DFT results

GaN(10-10), with one NH2 on each top Ga and one H on each top N, after replacing 6.1 NH2 per nm² by F, 0.99 nm² cell
functional: r2SCAN+rVV10
remark: from a provisional projection
mean ICOHP of the intact Ga–N back bonds before modification, for surface Ga bonded to 1 F of the added atoms: -5.46 eV
mean ICOHP per intact Ga–N back bond in the modified surface, surface Ga carrying 1 added F: -5.58 eV